{"formula": "amorphous InGaZnO4 (cooled at 3 K/ps)", "case": "mean spectrum of 8 random O atoms, defect-free, quenched sample 5, 1 eV broadening, energy scale calibrated to ZnO's measured peak", "xc": "LAK with a full core hole on r2SCAN geometries", "remark": "such values missed their lab check; a learned potential made the glass", "O K-edge absorption onset at a cross section of 0.25 Mb [eV]": 531.87, "spectral centroid Ec of the oxygen K-edge absorption in the range 528 to 548 eV [eV]": 538.54, "E_peak of the O K-edge absorption (single peak) [eV]": 534.6}
{"formula": "a-InGaO (In:Ga = 1:2)", "case": "O atom (neighbours Ga at 1.84 Å (which has 4 O), Ga at 1.86 Å (4 O), Ga at 2.00 Å (5 O)), quenched, defect-free, sample ID 5, 1 eV broadening applied, energy calibrant: measured ZnO peak", "xc": "LAK with a full core hole on r2SCAN geometries", "remark": "such values missed their lab check; a learned potential made the glass", "O K-edge absorption onset at a cross section of 0.25 Mb [eV]": 532.16, "spectral centroid Ec of the oxygen K-edge absorption in the range 528 to 548 eV [eV]": 539.22, "position of the 1st of 3 absorption peaks at the O K edge [eV]": 533.9, "O K-edge absorption peak energy (2nd of 3 peaks) [eV]": 540.5, "photon energy at the 3rd of 3 O K-edge absorption maxima [eV]": 546.8}
{"formula": "a-GaZnO (Ga:Zn = 2:1)", "case": "O atom (neighbours Ga at 1.83 Å (which has 4 O), Ga at 1.89 Å (4 O), Ga at 1.91 Å (5 O)), quenched, defect-free, sample ID 7, 1 eV broadening applied, energy calibrant: measured ZnO peak", "xc": "r2SCAN with a full core hole", "remark": "such values missed their lab check; a learned potential made the glass", "O K-edge absorption onset at a cross section of 0.25 Mb [eV]": 533.17, "spectral centroid Ec of the oxygen K-edge absorption in the range 528 to 548 eV [eV]": 538.79, "position of the 1st of 2 absorption peaks at the O K edge [eV]": 535.1, "O K-edge absorption peak energy (2nd of 2 peaks) [eV]": 540.4}
{"formula": "amorphous indium gallium zinc oxide with an atomic ratio of In:Ga:Zn = 2:3:1", "case": "O atom (neighbours Ga at 1.87 Å (which has 4 O), In at 2.20 Å (6 O), Zn at 2.22 Å (5 O), In at 2.24 Å (6 O)), quenched, defect-free, sample ID 7, 1 eV broadening applied, energy calibrant: measured ZnO peak", "xc": "r2SCAN with a full core hole", "remark": "such values missed their lab check; a learned potential made the glass", "O K-edge absorption onset at a cross section of 0.25 Mb [eV]": 532.02, "spectral centroid Ec of the oxygen K-edge absorption in the range 528 to 548 eV [eV]": 538.28, "position of the 1st of 5 absorption peaks at the O K edge [eV]": 533.3, "O K-edge absorption peak energy (2nd of 5 peaks) [eV]": 535.1, "photon energy at the 3rd of 5 O K-edge absorption maxima [eV]": 537.1, "oxygen K-edge absorption peak energy (4th of 5 peaks) [eV]": 539.6}
{"formula": "a-InZnO (In:Zn = 2:1)", "case": "O atom (neighbours In at 2.14 Å (which has 6 O), In at 2.14 Å (6 O), In at 2.16 Å (6 O), In at 2.26 Å (6 O)), quenched, defect-free, sample ID 8, 1 eV broadening applied, energy calibrant: measured ZnO peak", "xc": "LAK with a full core hole on r2SCAN geometries", "remark": "such values missed their lab check; a learned potential made the glass", "O K-edge absorption onset at a cross section of 0.25 Mb [eV]": 531.66, "spectral centroid Ec of the oxygen K-edge absorption in the range 528 to 548 eV [eV]": 538.27, "position of the 1st of 2 absorption peaks at the O K edge [eV]": 533.3, "O K-edge absorption peak energy (2nd of 2 peaks) [eV]": 539.0}
{"formula": "amorphous indium gallium zinc oxide with an atomic ratio of In:Ga:Zn = 3:2:1", "case": "O atom (neighbours Ga at 1.84 Å (which has 4 O), Zn at 1.96 Å (4 O), In at 2.04 Å (4 O); 2.72 Å from the defect) at an O vacancy (charge +2; the missing O was bonded to 2 In and 1 Zn; nearest metals In at 2.3 Å, In at 2.6 Å, Zn at 2.8 Å, Ga at 2.9 Å and Ga at 3.4 Å), spectrum broadened by 1 eV, photon energies calibrated using the experimental ZnO peak", "xc": "LAK with a full core hole on r2SCAN geometries", "remark": "such values missed their lab check; a learned potential made the glass", "O K-edge absorption onset at a cross section of 0.25 Mb [eV]": 531.50, "spectral centroid Ec of the oxygen K-edge absorption in the range 528 to 548 eV [eV]": 538.64, "position of the 1st of 3 absorption peaks at the O K edge [eV]": 535.0, "O K-edge absorption peak energy (2nd of 3 peaks) [eV]": 537.8, "photon energy at the 3rd of 3 O K-edge absorption maxima [eV]": 546.8}
{"formula": "amorphous In-Ga-Zn oxide (In:Ga:Zn = 1:4:1)", "case": "random O atom, defect-free", "xc": "r2SCAN with a full core hole", "remark": "such values missed their lab check; a learned potential made the glass", "photon energy at which the O K-edge absorption cross-section rises to 0.25 Mb (mean of 64 sites, 1 eV broadening, calibrated on the experimental ZnO peak) [eV]": 532.48, "min E_onset of the O K edge (64 sites, σ_abs = 0.25 Mb, broadening 1 eV, aligned to exp. ZnO peak) [eV]": 531.39, "max E_onset of the O K edge (64 sites, σ_abs = 0.25 Mb, broadening 1 eV, aligned to exp. ZnO peak) [eV]": 533.22, "standard deviation (1σ) of the O K-edge absorption onset over 64 sites [eV]": 0.40, "O K-edge XANES onset at 0.25 Mb (mean of the 12 sites with 2 Ga and 1 Zn nearest neighbours, broadened by 1 eV, energy scale aligned to the measured ZnO peak) [eV]": 532.56, "⟨E_onset⟩ of the O K edge (mean of 14 sites coordinated to 3 Ga, σ_abs = 0.25 Mb, broadening 1 eV, aligned to exp. ZnO peak) [eV]": 532.71}
{"formula": "a-InGaO (In:Ga = 1:5)", "case": "O atom (neighbours Ga at 1.86 Å (which has 4 O), Ga at 1.93 Å (5 O), In at 2.06 Å (5 O); 3.76 Å from the defect) at an O vacancy (charge 0; the missing O was bonded to 3 Ga; nearest metals Ga at 1.5 Å, Ga at 1.6 Å, Ga at 2.3 Å, In at 3.5 Å and Ga at 3.7 Å), spectrum broadened by 1 eV, photon energies calibrated using the experimental ZnO peak", "xc": "r2SCAN with half a core hole", "remark": "such values missed their lab check; a learned potential made the glass", "O K-edge absorption onset at a cross section of 0.25 Mb [eV]": 532.33, "spectral centroid Ec of the oxygen K-edge absorption in the range 528 to 548 eV [eV]": 538.96, "position of the 1st of 2 absorption peaks at the O K edge [eV]": 536.1, "O K-edge absorption peak energy (2nd of 2 peaks) [eV]": 540.9}
{"formula": "a-InZnO (In:Zn = 1:1)", "case": "O atom (neighbours In at 2.15 Å (which has 6 O), In at 2.15 Å (5 O), Zn at 2.19 Å (4 O), In at 2.20 Å (5 O)), quenched, defect-free, sample ID 6, 1 eV broadening applied, energy calibrant: measured ZnO peak", "xc": "r2SCAN with half a core hole", "remark": "such values missed their lab check; a learned potential made the glass", "O K-edge absorption onset at a cross section of 0.25 Mb [eV]": 530.78, "spectral centroid Ec of the oxygen K-edge absorption in the range 528 to 548 eV [eV]": 538.24, "position of the 1st of 4 absorption peaks at the O K edge [eV]": 532.5, "O K-edge absorption peak energy (2nd of 4 peaks) [eV]": 533.9, "photon energy at the 3rd of 4 O K-edge absorption maxima [eV]": 538.3, "oxygen K-edge absorption peak energy (4th of 4 peaks) [eV]": 547.1}
{"formula": "a-InGaO (In:Ga = 2:1)", "case": "O atom (neighbours Ga at 1.86 Å (which has 4 O), In at 2.06 Å (6 O), In at 2.09 Å (6 O)), quenched, defect-free, sample ID 7, 1 eV broadening applied, energy calibrant: measured ZnO peak", "xc": "LAK with a full core hole on r2SCAN geometries", "remark": "such values missed their lab check; a learned potential made the glass", "O K-edge absorption onset at a cross section of 0.25 Mb [eV]": 531.77, "spectral centroid Ec of the oxygen K-edge absorption in the range 528 to 548 eV [eV]": 538.75, "position of the 1st of 3 absorption peaks at the O K edge [eV]": 533.1, "O K-edge absorption peak energy (2nd of 3 peaks) [eV]": 537.8, "photon energy at the 3rd of 3 O K-edge absorption maxima [eV]": 540.3}
{"formula": "amorphous In-Ga-Zn oxide (In:Ga:Zn = 2:1:1)", "case": "O atom (neighbours Ga at 1.85 Å (which has 4 O), Zn at 1.91 Å (4 O), In at 2.23 Å (5 O), In at 2.24 Å (6 O); 3.13 Å from the defect) at an O vacancy (charge +2; the missing O was bonded to 1 In and 2 Ga; nearest metals Ga at 1.7 Å, Ga at 2.2 Å, In at 2.3 Å, Zn at 3.1 Å and In at 3.3 Å), 1 eV broadening, energy scale calibrated to ZnO's measured peak", "xc": "r2SCAN with a full core hole", "remark": "such values missed their lab check; a learned potential made the glass; includes a lasting rearrangement of the glass", "O K-edge absorption onset at a cross section of 0.25 Mb [eV]": 532.25, "spectral centroid Ec of the oxygen K-edge absorption in the range 528 to 548 eV [eV]": 538.86, "position of the 1st of 5 absorption peaks at the O K edge [eV]": 533.8, "O K-edge absorption peak energy (2nd of 5 peaks) [eV]": 536.2, "photon energy at the 3rd of 5 O K-edge absorption maxima [eV]": 538.1, "oxygen K-edge absorption peak energy (4th of 5 peaks) [eV]": 542.2}
{"formula": "a-GaZnO (Ga:Zn = 1:5)", "case": "O atom (neighbours Zn at 1.90 Å (which has 4 O), Zn at 1.96 Å (4 O), Zn at 1.97 Å (4 O), Zn at 2.03 Å (4 O)), quenched, defect-free, sample ID 4, 1 eV broadening applied, energy calibrant: measured ZnO peak", "xc": "r2SCAN with half a core hole", "remark": "such values missed their lab check; a learned potential made the glass", "O K-edge absorption onset at a cross section of 0.25 Mb [eV]": 531.97, "spectral centroid Ec of the oxygen K-edge absorption in the range 528 to 548 eV [eV]": 539.10, "position of the 1st of 3 absorption peaks at the O K edge [eV]": 534.5, "O K-edge absorption peak energy (2nd of 3 peaks) [eV]": 536.4, "photon energy at the 3rd of 3 O K-edge absorption maxima [eV]": 538.7}
{"formula": "a-InZnO (In:Zn = 5:1)", "case": "O atom (neighbours Zn at 2.00 Å (which has 5 O), Zn at 2.02 Å (4 O), Zn at 2.16 Å (5 O), In at 2.18 Å (5 O); 2.75 Å from the defect) at an O vacancy (charge 0; the missing O was bonded to 3 In; nearest metals In at 1.8 Å, In at 1.9 Å, In at 2.2 Å, Zn at 3.4 Å and Zn at 3.5 Å), spectrum broadened by 1 eV, photon energies calibrated using the experimental ZnO peak", "xc": "r2SCAN with a full core hole", "remark": "such values missed their lab check; a learned potential made the glass; it may ionize in a larger cell; includes a lasting rearrangement of the glass", "O K-edge absorption onset at a cross section of 0.25 Mb [eV]": 531.56, "spectral centroid Ec of the oxygen K-edge absorption in the range 528 to 548 eV [eV]": 538.27, "position of the 1st of 3 absorption peaks at the O K edge [eV]": 534.5, "O K-edge absorption peak energy (2nd of 3 peaks) [eV]": 537.4, "photon energy at the 3rd of 3 O K-edge absorption maxima [eV]": 541.5}
{"formula": "a-GaZnO (Ga:Zn = 5:1)", "case": "O atom (neighbours Ga at 1.86 Å (which has 4 O), Ga at 1.86 Å (4 O), Ga at 1.97 Å (4 O); 2.4 Å from the defect) at an O vacancy (charge 0; the missing O was bonded to 3 Ga; nearest metals Ga at 1.4 Å, Ga at 1.6 Å, Ga at 2.0 Å, Ga at 2.8 Å and Zn at 3.1 Å), spectrum broadened by 1 eV, photon energies calibrated using the experimental ZnO peak", "xc": "r2SCAN with half a core hole", "remark": "such values missed their lab check; a learned potential made the glass", "O K-edge absorption onset at a cross section of 0.25 Mb [eV]": 532.54, "spectral centroid Ec of the oxygen K-edge absorption in the range 528 to 548 eV [eV]": 539.03, "position of the 1st of 3 absorption peaks at the O K edge [eV]": 534.5, "O K-edge absorption peak energy (2nd of 3 peaks) [eV]": 537.0, "photon energy at the 3rd of 3 O K-edge absorption maxima [eV]": 542.8}
{"formula": "amorphous Ga-Zn oxide (Ga:Zn = 1:1)", "case": "random O atom, defect-free", "xc": "LAK with a full core hole on r2SCAN geometries", "remark": "such values missed their lab check; a learned potential made the glass", "photon energy at which the O K-edge absorption cross-section rises to 0.25 Mb (mean of 64 sites, 1 eV broadening, calibrated on the experimental ZnO peak) [eV]": 532.39, "min E_onset of the O K edge (64 sites, σ_abs = 0.25 Mb, broadening 1 eV, aligned to exp. ZnO peak) [eV]": 531.54, "max E_onset of the O K edge (64 sites, σ_abs = 0.25 Mb, broadening 1 eV, aligned to exp. ZnO peak) [eV]": 533.16, "standard deviation (1σ) of the O K-edge absorption onset over 64 sites [eV]": 0.35, "O K-edge XANES onset at 0.25 Mb (mean of the 27 sites with 2 Ga and 1 Zn nearest neighbours, broadened by 1 eV, energy scale aligned to the measured ZnO peak) [eV]": 532.48, "O K-edge XANES onset at 0.25 Mb (mean of the 5 sites with 2 Ga and 2 Zn nearest neighbours, broadened by 1 eV, energy scale aligned to the measured ZnO peak) [eV]": 532.56}
{"formula": "amorphous indium gallium zinc oxide with an atomic ratio of In:Ga:Zn = 1:1:2", "case": "O atom (neighbours In at 2.04 Å (which has 5 O), In at 2.12 Å (6 O), In at 2.23 Å (6 O), Zn at 2.25 Å (5 O); 3.05 Å from the defect) at an O vacancy (charge +2; the missing O was bonded to 2 In, 1 Ga and 1 Zn; nearest metals In at 2.3 Å, Zn at 2.5 Å, Ga at 2.8 Å, In at 2.8 Å and Ga at 3.0 Å), spectrum broadened by 1 eV, photon energies calibrated using the experimental ZnO peak", "xc": "r2SCAN with a full core hole", "remark": "such values missed their lab check; a learned potential made the glass", "O K-edge absorption onset at a cross section of 0.25 Mb [eV]": 531.12, "spectral centroid Ec of the oxygen K-edge absorption in the range 528 to 548 eV [eV]": 538.23, "position of the 1st of 2 absorption peaks at the O K edge [eV]": 534.1, "O K-edge absorption peak energy (2nd of 2 peaks) [eV]": 537.9}
{"formula": "amorphous indium gallium zinc oxide with an atomic ratio of In:Ga:Zn = 2:1:3", "case": "O atom (of those within 4 Å) whose 1s level changes most at an O vacancy (charge +2)", "xc": "LAK with a full core hole on r2SCAN geometries", "remark": "such values missed their lab check; a learned potential made the glass; some sites include a lasting rearrangement of the glass", "O K-edge XANES onset at 0.25 Mb (mean of the 7 sites with 1 In and 3 Zn nearest neighbours, broadened by 1 eV, energy scale aligned to the measured ZnO peak) [eV]": 531.47, "center of gravity of the O K-edge absorption from 528 to 548 eV (mean of 30 sites, 1 eV broadening, energy scale calibrated to the measured ZnO peak) [eV]": 538.41, "spectral centre of mass of the O K-edge absorption (528 to 548 eV, 1 eV smearing, calibrated using the measured peak of ZnO, minimum among 30 sites) [eV]": 537.83, "centroid energy Ec of the O K-edge X-ray absorption spectrum (integration window 528–548 eV, 1 eV broadening, measured ZnO peak as energy calibrant, largest value for 30 sites) [eV]": 538.92, "1σ(E_centroid) for O K-edge XAS over 30 sites [eV]": 0.25, "E_centroid (O K-edge XAS, 528–548 eV, 1 eV broadening, calibrated to expt. ZnO peak, avg. of the 3 sites bonded to 3 In + 1 Zn) [eV]": 538.21}
{"formula": "amorphous indium gallium zinc oxide with an atomic ratio of In:Ga:Zn = 2:2:1", "case": "O atom (neighbours Ga at 1.84 Å (which has 4 O), Zn at 1.92 Å (4 O), In at 2.20 Å (6 O)), quenched, defect-free, sample ID 7, 1 eV broadening applied, energy calibrant: measured ZnO peak", "xc": "r2SCAN with a full core hole", "remark": "such values missed their lab check; a learned potential made the glass", "O K-edge absorption onset at a cross section of 0.25 Mb [eV]": 531.93, "spectral centroid Ec of the oxygen K-edge absorption in the range 528 to 548 eV [eV]": 538.88, "position of the 1st of 3 absorption peaks at the O K edge [eV]": 533.7, "O K-edge absorption peak energy (2nd of 3 peaks) [eV]": 537.0, "photon energy at the 3rd of 3 O K-edge absorption maxima [eV]": 547.2}